Compound & Space group & Case & Functional & Remark & Result \\
\hline
scheelite-type rubidium perrhenate(001) slab & - & 16.2-Å-thick slab & HSE06 & - & calculated E$_{g}$ 5.96 eV \\
tetragonal RhNb(101) slab & P4/mmm & 11.4-Å-thick slab & PBEsol & doubtful: the cells may differ in a second way, such as a distortion that only some of them made, so their differences needn't come from the stated change & density of states within about 0.2 eV of the Fermi energy 0.705 states/eV per atom \\
tetragonal Ga$_{4}$GeSb$_{2}$Te & I$\bar{4}$2m & - & MACE-MPA-0 (machine-learned potential) & - & formation enthalpy -0.17 eV atom⁻¹ \\
tetragonal AlNiRuNb(100) slab & I$\bar{4}$m2 & 6.0-Å-thick slab & PBEsol & - & work function Φ 4.38 eV \\
orthorhombic CdPb$_{3}$S$_{4}$ & Imm2 & - & PBEsol & - & volume 24.3 Å3/atom \\
rhombohedral NiGeO$_{3}$(11$\bar{2}$0) slab & R$\bar{3}$ & 9.9-Å-thick slab & HSE03 & - & CBM depth below vacuum 4.51 eV \\
tetragonal NiZrSi & I4/mmm & - & SevenNet-l3i5 (machine-learned potential) & - & volume 15.2 Å3/atom \\
NiAuSnSb & - & (11-20) film, about 10 Å thick (on the ordered crystal's own axes), with Pb for the outermost Sn & PBEsol & - & density of states within about 0.2 eV of the Fermi energy 0.532 states/eV per atom \\
tetragonal ZnPd$_{2}$Mg & I4/mmm & neutral Zn vacancy, 32 atoms per supercell & r2SCAN & - & mean outward relaxation of the nearest neighbours around the defect -0.012 Å; maximum displacement of a host atom from its unrelaxed position 0.108 Å \\
Ru2PtCuAl2 & #123 & (1 1 0) face, 8.5 Å slab & HSE06 & - & density of states within about 0.2 eV of the Fermi energy 0.540 states/eV per atom \\
tetragonal PbSnBeMgAs$_{4}$ & I$\bar{4}$ & - & r2SCAN & - & C33 91.45 GPa; C44 38.88 GPa; ΔE$_{mix}$ vs. I$\bar{4}$ MgBeSn$_{2}$As$_{4}$ and I$\bar{4}$ MgBePb$_{2}$As$_{4}$ 5.833 meV/atom; ν$_{VRH}$ 0.275; polycrystalline longitudinal sound velocity 4.253 km/s; transverse sound velocity v$_{t}$ of the polycrystalline aggregate 2.370 km/s \\
monoclinic boron disulfide & P2$_{1}$/c & B-site Ga (site 1 of 2), 1 out of 16 & r2SCAN+D3(BJ) & - & a 6.907 Å; b-axis lattice constant 10.62 Å; c-axis length 7.717 Å; avg. dopant–NN distance (3 neighbors) 2.173 Å; per-atom volume change ΔV/V$_{0}$ 1.919 % \\
triclinic Au$_{2}$Ni$_{10}$SrB$_{6}$ & P1 & closely spaced dopants & r2SCAN & - & density of states within about 0.4 eV of the Fermi energy 0.430 states/eV per atom; energy change ΔE on forming the pair from isolated defects -0.082 eV \\
orthorhombic SnMgS$_{2}$ & Pmmm & neutral S vacancy (next to 6 Mg), 24 atoms per supercell & r2SCAN & - & mean outward relaxation of the nearest neighbours around the defect 0.233 Å; maximum displacement of a host atom from its unrelaxed position 1.149 Å \\
orthorhombic CaO$_{4}$Cl$_{2}$ & Ccce & two-dimensional (2D) nanosheet, layer count 2 & rVV10 & - & valence band maximum below the vacuum level 4.92 eV \\
monoclinic Rh$_{8}$CaSr$_{3}$ & Cm & neutral Rh vacancy (site 2 of 4), 36 atoms per supercell & HSE06 & doubtful: the average over energy may be far from the value at the Fermi level itself, and can even change the other way & density of states within about 0.4 eV of the Fermi energy 0.561 states/eV per atom \\
monoclinic Cd$_{3}$LiRbO$_{4}$(010) slab & Cm & 7.3-Å-thick slab & r2SCAN & - & valence band maximum below the vacuum level 4.81 eV \\
hexagonal Nb$_{2}$Ta$_{5}$N$_{7}$ & P$\bar{6}$m2 & Nb-site W, 25% W doping & r2SCAN & - & calculated energy of the lowest unoccupied state relative to the highest occupied state 0.000 eV \\
orthorhombic In$_{2}$NP & Pmm2 & N-site S (site 2 of 2), 1 out of 6 & r2SCAN & - & a 3.930 Å; b-axis lattice constant 11.78 Å; c-axis length 5.477 Å; avg. dopant–NN distance (4 neighbors) 2.600 Å; per-atom volume change ΔV/V$_{0}$ 5.258 % \\
AgAuCd4Ga2O8 & C2 & - & SevenNet-0 (machine-learned potential) & doubtful: the cell and its end members may not have kept one structure & ΔE$_{mix}$ vs. Aem2 AgCd$_{2}$GaO$_{4}$ and Aem2 AuCd$_{2}$GaO$_{4}$ -5.023 meV/atom \\
Ti4C3As & P63/mmc & B substituting for C (site 1 of 2), 5.56% B & r2SCAN & - & density of states within about 0.4 eV of the Fermi energy 0.336 states/eV per atom \\
NaAlSe2 & C2/m & neutral Al vacancy, 32-atom cell, from the pure elements & HSE06 & - & defect formation energy 5.12 eV \\
monoclinic trisodium hexafluoroferrate & - & Fe-site Mn, 1 out of 4 & r2SCAN & - & cell spin magnetic moment 19 μB; maximum local spin moment 4.168 μB \\
Fe4Pt3Ni & P4/mmm & (110) surface, 5.6 Å film & HSEsol & - & magnetization M 1.92 μ_B/atom \\